Calculated properties

1. LaRh2B2N [I4/mmm], (100) surface, 3.9 Å film: MS0 (remark: doubtful: it includes the strain energy of another functional's geometry) surface energy 1.95 J/m²
2. InAuAs2 [C2/m, monoclinic], (0 1 0) slab, 7.4 Å film: HSE06 (remark: doubtful: it includes the strain energy of another functional's geometry) surface energy 0.67 J/m²
3. ScFeC2 [P4/nmm], (100) surface, 6.6 Å film: HSE06 (remark: doubtful: it includes the strain energy of another functional's geometry) surface energy 1.59 J/m²
4. Nb3Pd [Cmmm], (010) surface, 4.4 Å film: r2SCAN surface energy 2.16 J/m²